[PBEsol] OH-terminated α-cristobalite SiO2(101) with 4.9 single Si-OH groups per nm², band of the O-H stretch of hydrogen-bonded OH bonded to Si (the 3rd highest in wavenumber of 3 such; one mode per cell) at the reacting site after the step O-SiMe3* + Sn(NMe2)4 → O-Sn(NMe2)3* + SiMe3(NMe2) (earlier: SiMe3(NMe2) binds at O-H and loses NMe2 as HNMe2), cell area 1.6 nm² (remark: not checked against measurements; the product may have lower forms): IIR per cell (E ⊥ surface) = 840 km/mol